Computed values

Compound  Symmetry  System  Theory  Remark  Result
Si<sub>2</sub>Ti  Fddd, no. 70  unsupported (010) film with a thickness of 1.24 nm, made, a<b<c axis convention, 18 atomic layers, both sides ending in Si with the cut 0.72 Å above the next Ti layer, ordered layer of adsorbed O (4.9 atoms/nm²) on the top surface, evaluated at 300 K for current along [100], by projection on atomic spheres  r2SCAN  -  ballistic conductance projected onto the O adsorbate, normalized to the total 1.5 %; layer-resolved ballistic conductance fraction (layer 1 from the top, Si plane) 1.5 %; layer-resolved ballistic conductance fraction (layer 2 from the top, Ti plane) 11.9 %; layer-resolved ballistic conductance fraction (layer 3 from the top, Si plane) 0.9 %; layer-resolved ballistic conductance fraction (layer 4 from the top, Si plane) 1.7 %; layer-resolved ballistic conductance fraction (layer 5 from the top, Ti plane) 13.1 %
AlNb<sub>3</sub>  Pm-3n, no. 223  unsupported (110) film with a thickness of 1.01 nm, made, conduction along [001] at 300 K, partitioned by atomic-sphere projection weights, slab of 11 atomic layers cleaved to leave Nb 0.92 Å above the underlying Al plane on each face  r2SCAN  magnetic here, unlike the bulk, perhaps spuriously; functionals differ widely on its moments; another spin state competes  layer-resolved ballistic conductance fraction (layer 7 from the top, Nb plane) 12.3 %; layer-resolved ballistic conductance fraction (layer 8 from the top, Nb plane) 10.1 %; layer-resolved ballistic conductance fraction (layer 9 from the top, Nb plane) 11.8 %; layer-resolved ballistic conductance fraction (layer 10 from the top, Al plane) 0.8 %; layer-resolved ballistic conductance fraction (layer 11 from the top, Nb plane) 14.6 %
NTa  Fm-3m, no. 225  unsupported (111) film with a thickness of 0.38 nm, made, 3 atomic layers thick, Ta-terminated top and bottom, current in the [10-1] direction at 300 K, site-projected within atomic spheres  r2SCAN  -  layer-resolved ballistic conductance fraction (layer 1 from the top, Ta plane) 44.7 %; layer-resolved ballistic conductance fraction (layer 2 from the top, N plane) 10.5 %
Al3Sc  Pm-3m  free-standing 3.07 nm thick (111) film, 13 atomic layers, with 3.5 O atoms/nm² adsorbed in an ordered layer on the top face, 300 K, current along [10-1], by projection on atomic spheres  r2SCAN  -  proportion of the total ballistic conductance G<sub>bal</sub> on the Al and Sc atoms of plane 6 from the top 8.6 %; proportion of the total ballistic conductance G<sub>bal</sub> on the Al and Sc atoms of plane 7 from the top 8.2 %; proportion of the total ballistic conductance G<sub>bal</sub> on the Al and Sc atoms of plane 8 from the top 7.9 %; proportion of the total ballistic conductance G<sub>bal</sub> on the Al and Sc atoms of plane 9 from the top 7.8 %; proportion of the total ballistic conductance G<sub>bal</sub> on the Al and Sc atoms of plane 10 from the top 6.6 %; proportion of the total ballistic conductance G<sub>bal</sub> on the Al and Sc atoms of plane 11 from the top 6.4 %